DFT results

HSE06 hybrid DFT gives Ba3CoO5 [I4/mcm] a calculated smallest direct gap of 2.07 eV.
HSE06 hybrid DFT gives K2LaYS4 [P2/m] a calculated smallest direct gap of 3.34 eV and a calculated electronic band gap Eg with SOC included of 3.29 eV.
HSE06 hybrid DFT gives RbPSeS2 [Immm] a calculated smallest direct gap of 2.34 eV and a calculated electronic band gap Eg with SOC included of 2.30 eV.
HSE06 hybrid DFT gives orthorhombic C₂H₄Cl₂ [Pnma] a calculated smallest direct gap of 6.87 eV and a calculated electronic band gap Eg with SOC included of 6.86 eV.
HSE06 hybrid DFT predicts that monoclinic AlCuSe₃Sr [P2₁/m] has a calculated smallest direct gap of 1.76 eV and a calculated electronic band gap Eg with SOC included of 1.75 eV.
HSE06 hybrid DFT gives monoclinic Br₂Te₂U [C2/m] a calculated smallest direct gap of 1.04 eV.
HSE06 hybrid DFT predicts that triclinic CN₂O₄Pr₂Si [P1̄] (remark: 4f levels left out) has a calculated smallest direct gap of 5.13 eV.
r2SCAN meta-GGA predicts that monoclinic AgBa₂O₆U [C2/m] has a calculated smallest direct gap of 0.71 eV and a calculated electronic band gap Eg with SOC included of 0.52 eV.